We ran DFT-r2SCAN on Zr₂ZnGa₃ (space group #69) and found that its main component Vzz of the EFG tensor at Zn is 2.94 ×10²¹ V/m², its electric field gradient asymmetry η at the zinc nucleus is 0.02, its Zn quadrupolar coupling constant CQ (absolute value) is 8.69 MHz and its highest NQR transition frequency for Zn is 2.61 MHz.

We ran DFT-r2SCAN on LaHfCuAs₃ (space group #11) and found that its main component Vzz of the EFG tensor at La is 5.01 ×10²¹ V/m², its electric field gradient asymmetry η at the lanthanum nucleus is 0.98, its La quadrupolar coupling constant CQ (absolute value) is 25.0 MHz, its highest NQR transition frequency for La is 4.79 MHz, its main component Vzz of the EFG tensor at Hf is -4.73 ×10²¹ V/m² and its electric field gradient asymmetry η at the hafnium nucleus is 0.15.